Calculated properties

| Compound | Space group | Case | Method | Result |
|---|---|---|---|---|
| HfTaNb2N4 | P4mm | - | PET-OMat-S (machine-learned potential) | lowest optical phonon at the zone centre (negative if imaginary) 65.35 cm⁻¹ |
| Ca3PBr3 | Pm-3m | - | PBEsol | lowest optical phonon at the zone centre (negative if imaginary) 37.72 cm⁻¹; mean electronic relative permittivity 5.191; long-wavelength refractive index (mean over directions) 2.278; birefringence (extraordinary less ordinary index) 0.000 |
| Pb2Sn2SeTe3 | R3m | +1% equibiaxial strain in (0001), other strain components zero | PBEsol | lowest optical phonon at the zone centre (negative if imaginary) 16.99 cm⁻¹ |
| Ag6As2O6SeS | R3 | - | MACE-MPA-0 (machine-learned potential) | lowest optical phonon at the zone centre (negative if imaginary) 19.36 cm⁻¹ |
| C15 NbCo2 | - | +3% equibiaxial strain in (001), other strain components zero | MACE-MPA-0 (machine-learned potential) | lowest optical phonon at the zone centre (negative if imaginary) 69.53 cm⁻¹ |
| Rb2TiCl4Br2 | I4/mmm | (001) in-plane biaxial strain of +0.8% | r2SCAN | lowest optical phonon at the zone centre (negative if imaginary) 24.38 cm⁻¹ |
| CsLiSe | P4/nmm | - | PBEsol | lowest optical phonon at the zone centre (negative if imaginary) 55.60 cm⁻¹; mean lattice thermal conductivity at 300 K 1.323 W/(m K); lattice thermal conductivity across the c axis at 300 K 1.609 W/(m K); lattice thermal conductivity along the c axis at 300 K 0.752 W/(m K); mean lattice thermal conductivity at 300 K with a single isotope of each element 1.342 W/(m K); mean electronic relative permittivity 4.602 |
| HgCd4STe4 | R3m | (0001) in-plane biaxial strain of +0.8% | MACE-MPA-0 (machine-learned potential) | lowest optical phonon at the zone centre (negative if imaginary) 18.71 cm⁻¹ |